## (100) MoTa3 surface [Pmma], slab thickness = 11.5 Å
r²SCAN results
theoretical VBM–CBM gap: 0.00 eV

## MoSe8TiZr2 [C2/m]
r²SCAN results
theoretical VBM–CBM gap: 0.00 eV

## B2CSe [I-42d]
DD-r2SCANH results
theoretical VBM–CBM gap: 1.70 eV

## Sr2GeAsSb [P-1], (100) surface, 13.5 Å film
rVV10 results
theoretical VBM–CBM gap: 0.51 eV

## (101) rutile-type calcium dichloride surface, slab thickness = 13.9 Å
HSEsol results
theoretical VBM–CBM gap: 6.32 eV
measured: bulk CaCl2 (Pnnm): band gap 10.5 eV (single crystal, XPS and quantum yield)

## F3InK [R-3]
HSE results
theoretical VBM–CBM gap: 4.26 eV

## Ag6SnSr2, (10-10)-oriented film, ~10 Å thick, indexed on the ordered crystal's axes, outermost Ag replaced by Cu
HSE results
theoretical VBM–CBM gap: 0.00 eV

## (101) BaBi2Mn2 surface [I4/mmm], slab thickness = 4.3 Å
HSE results
remark: not the ground state
theoretical VBM–CBM gap: 0.00 eV